crystal, symmetry, functional, result
monoclinic Sr2LaYS4, P2/m, r2SCAN+rVV10, resistivity–mean free path product along the worst axis 24.6 ×10⁻¹⁶ Ω m²
rhombohedral Mg2Ga13, R-3m, DFT-r2SCAN, resistivity–mean free path product along the worst axis 22.3 ×10⁻¹⁶ Ω m²
VNiAs, P-62m, DFT-r2SCAN, resistivity–mean free path product along the worst axis 55.9 ×10⁻¹⁶ Ω m²
monoclinic La6SiP2S3, C2/m, r2SCAN+rVV10, resistivity–mean free path product along the worst axis 27.5 ×10⁻¹⁶ Ω m²
orthorhombic ScAu3, Pmmn, DFT-r2SCAN, resistivity–mean free path product along the worst axis 21.9 ×10⁻¹⁶ Ω m²
orthorhombic SrRh2Zn5, Immm, DFT-r2SCAN, resistivity–mean free path product along the worst axis 18.7 ×10⁻¹⁶ Ω m²
HfZr5Ga3, P63/mcm, DFT-r2SCAN, resistivity–mean free path product along the worst axis 20.4 ×10⁻¹⁶ Ω m²
NbPd2Au, Pmmn, DFT-r2SCAN, resistivity–mean free path product along the worst axis 27.7 ×10⁻¹⁶ Ω m²
Ba3AgBi2O9, P-3m1, DFT-r2SCAN, resistivity–mean free path product along the worst axis 50.6 ×10⁻¹⁶ Ω m²
orthorhombic La6Co2Al, Immm, DFT-r2SCAN, resistivity–mean free path product along the worst axis 34.2 ×10⁻¹⁶ Ω m²
tetragonal NiAu, P4/nmm, DFT-r2SCAN, resistivity–mean free path product along the worst axis 12.2 ×10⁻¹⁶ Ω m²
LiNi3Ge, Cmcm, DFT-r2SCAN, resistivity–mean free path product along the worst axis 12.7 ×10⁻¹⁶ Ω m²
orthorhombic MgZrInGa, Pmmm, DFT-r2SCAN, resistivity–mean free path product along the worst axis 17.8 ×10⁻¹⁶ Ω m²
tetragonal Sr5ZnIn4, P4/mmm, DFT-r2SCAN, resistivity–mean free path product along the worst axis 20.6 ×10⁻¹⁶ Ω m²
hexagonal Ag3Zn, P6_3/mmc, DFT-r2SCAN, resistivity–mean free path product along the worst axis 11.5 ×10⁻¹⁶ Ω m²
orthorhombic Sc3Sb2Se, Immm, DFT-r2SCAN, resistivity–mean free path product along the worst axis 23.0 ×10⁻¹⁶ Ω m²
hexagonal TaRuAs, P-6m2, DFT-r2SCAN, resistivity–mean free path product along the worst axis 25.9 ×10⁻¹⁶ Ω m²
tetragonal TiMoRh6, P4/mmm, DFT-r2SCAN, resistivity–mean free path product along the worst axis 10.2 ×10⁻¹⁶ Ω m²
tetragonal La4AgZn, P4/mmm, DFT-r2SCAN, resistivity–mean free path product along the worst axis 29.4 ×10⁻¹⁶ Ω m²; current spin polarisation P -3 %
hexagonal MgRu6As4, P-6m2, DFT-r2SCAN, resistivity–mean free path product along the worst axis 27.3 ×10⁻¹⁶ Ω m²
Nb2PdAu, P4/mmm, DFT-r2SCAN, resistivity–mean free path product along the worst axis 12.0 ×10⁻¹⁶ Ω m²
tetragonal SrMnGa3, I-4m2, DFT-r2SCAN, resistivity–mean free path product along the worst axis 96.3 ×10⁻¹⁶ Ω m²
orthorhombic Sc2CoNiGa, Imm2, DFT-r2SCAN, resistivity–mean free path product along the worst axis 31.1 ×10⁻¹⁶ Ω m²
Sr2Pd3AlSi4, P-4m2, DFT-r2SCAN, resistivity–mean free path product along the worst axis 30.7 ×10⁻¹⁶ Ω m²